Calculated properties

Crystal; Symmetry; Theory; Result
EuPtSn; Pnma; DFT-r2SCAN; "tin 5s occupation number per atom 1.3; tin 5s band centre (filled states only, Fermi level at zero) -7.75 eV; tin 5p occupation number per atom 2.7; tin 5p band centre (filled states only, Fermi level at zero) -2.91 eV"
Sr2Ca3As4; P21/c; r2SCAN+rVV10; "arsenic 4s occupation number per atom 1.8; centre of gravity of the occupied As 4s states with respect to the top of the valence band -9.79 eV; arsenic 4p occupation number per atom 4.7; centre of gravity of the occupied As 4p states with respect to the top of the valence band -1.75 eV"